Task: estimate the DFT (PBEsol) result for a (110) slab of Sc-Ir-Co-In compound ScIrCoIn (F-43m, cubic) (film thickness 8.9 Å).
Answer: specific surface energy 1.73 J m⁻²

Task: estimate the r2SCAN meta-GGA result for a (010) slab of NiPt5GeSi2 (Amm2, orthorhombic) (film thickness 11.5 Å).
Answer: specific surface energy 1.52 J m⁻²

Q: What does PET-OMat-S (machine-learned potential) give for the (11-20) surface of CaLaPd4Ge2 (P-6m2) (4.3 Å film)?
A: The specific surface energy is 0.80 J m⁻².

Q: What does DFT (PBEsol) give for the (11-20) surface of MgCd2STe2 (P3m1) (11.0 Å film)?
A: The specific surface energy is 0.27 J m⁻².

Q: What does PBEsol+U give for the (100) surface of DyAu2Al2 (P4/nmm) (4.3 Å film) (remark: doubtful: it includes the strain energy of another functional's geometry)?
A: The specific surface energy is 1.06 J m⁻².

Q: What does SevenNet-0 (machine-learned potential) give for the (100) surface of NpOSe (P4/nmm) (9.5 Å film)?
A: The specific surface energy is 0.84 J m⁻².

Q: What does DFT-LDA give for a (110) slab of Sr-Zn-In compound Sr4ZnIn3 (P4/mmm, tetragonal) (film thickness 8.3 Å) (remark: doubtful: it includes the strain energy of another functional's geometry)?
A: The specific surface energy is 0.76 J m⁻².

Task: estimate the DFT (PBEsol) result for a (10-10) slab of Rh-Pt compound Rh2Pt7 (P-31m, trigonal) (film thickness 12.4 Å).
Answer: specific surface energy 2.44 J m⁻²

Task: estimate the HSEsol result for the (10-10) surface of Y3CBi (P63/mmc) (17.5 Å film) (remark: doubtful: it includes the strain energy of another functional's geometry).
Answer: specific surface energy 0.58 J m⁻²

Task: estimate the PET-MAD-S 1.6 (machine-learned potential) result for a (101) slab of tantalum gallium boride (Ta4GaB) (P4/mcc, tetragonal) (film thickness 9.6 Å).
Answer: specific surface energy 2.94 J m⁻²

Q: What does PET-OMat-S (machine-learned potential) give for a (11-20) slab of titanium manganese antimonide (TiMnSb) (P6_3/mmc, hexagonal) (film thickness 9.0 Å)?
A: The specific surface energy is 0.84 J m⁻².

Task: estimate the PET-OMat-S (machine-learned potential) result for a (001) slab of Ti-Nb-Al compound Ti5NbAl6 (Immm, orthorhombic) (film thickness 11.9 Å).
Answer: specific surface energy 1.57 J m⁻²

Task: estimate the HSE12s result for the (101) surface of Co2CuAl3 (P4/mmm) (13.4 Å film) (remark: doubtful: it includes the strain energy of another functional's geometry).
Answer: specific surface energy 2.36 J m⁻²

Q: What does DFT (PBEsol) give for a (001) slab of molybdenum vanadium oxide (Mo2VO6) (P4_2/mnm, tetragonal) (film thickness 4.2 Å) (remark: doubtful)?
A: The specific surface energy is 1.85 J m⁻².

Q: What does HSE06 hybrid DFT give for a (11-20) slab of cesium yttrium cadmium bromide (CsYCdBr6) (P312, trigonal) (film thickness 7.2 Å)?
A: The specific surface energy is 0.10 J m⁻².

Task: estimate the DFT-LDA result for a (10-10) slab of strontium magnesium sulfide (Sr2MgS3) (P-3m1, trigonal) (film thickness 7.0 Å) (remark: doubtful: it includes the strain energy of another functional's geometry).
Answer: specific surface energy 1.00 J m⁻²

Q: What does r2SCAN meta-GGA give for the (11-20) surface of Sc4Ru2ZnGa (R-3m) (9.1 Å film)?
A: The specific surface energy is 1.54 J m⁻².

Q: What does r2SCAN meta-GGA give for a (010) slab of TmNaS2O8 (P2_1/m, monoclinic) (film thickness 6.9 Å) (remark: doubtful: it includes the strain energy of another functional's geometry)?
A: The specific surface energy is 0.41 J m⁻².

Task: estimate the SevenNet-0 (machine-learned potential) result for a (11-20) slab of Y2SiSe (R-3m, rhombohedral) (film thickness 8.1 Å).
Answer: specific surface energy 1.09 J m⁻²

Q: What does MACE-MPA-0 (machine-learned potential) give for the (100) surface of Co4Ni5 (I4/mmm) (3.7 Å film)?
A: The specific surface energy is 2.47 J m⁻².

Task: estimate the PET-OMAD-S (machine-learned potential) result for a (100) slab of niobium silicide (Nb3Si2) (P4/mbm, tetragonal) (film thickness 16.8 Å).
Answer: specific surface energy 2.57 J m⁻²

Task: estimate the HSE06 hybrid DFT result for a (110) slab of Ta-W compound Ta5W4 (I4/mmm, tetragonal) (film thickness 6.8 Å) (remark: doubtful: it includes the strain energy of another functional's geometry).
Answer: specific surface energy 3.10 J m⁻²

Q: What does DFT (PBEsol) give for a (100) slab of Co-Pt-Ni-Al compound Co2PtNi3Al6 (P2/m, monoclinic) (film thickness 12.2 Å)?
A: The specific surface energy is 1.93 J m⁻².

Q: What does HSE06 hybrid DFT give for the (001) surface of Zr2Ni7 (C2/m) (6.0 Å film) (remark: doubtful: it includes the strain energy of another functional's geometry)?
A: The specific surface energy is 2.32 J m⁻².